{"formula": "tetragonal ordered Mg₀.₄Hg₀.₆Se", "sg": "I4̄m2", "case": "cell parameters taken from Mg₂Hg₃S₅", "xc": "PBEsol", "threshold energy for strong absorption (10 per micrometer) [eV]": 2.091, "reflectance R at λ = 589 nm [%]": 28.63, "real refractive index (589 nm)": 3.223, "absorption index k at 589 nm": 0.479, "real refractive index (193 nm)": 2.274, "absorption index k at 193 nm": 2.084}
{"formula": "tetragonal SrPbSn₂O₆ (strontium lead tin oxide)", "sg": "I4̄2m", "case": "+3% equibiaxial strain in (100)", "xc": "HSE06", "threshold energy for strong absorption (10 per micrometer) [eV]": 4.592, "reflectance R at λ = 589 nm [%]": 12.76, "real refractive index (589 nm)": 2.112, "absorption index k at 589 nm": 0.000, "real refractive index (193 nm)": 2.332, "absorption index k at 193 nm": 0.977}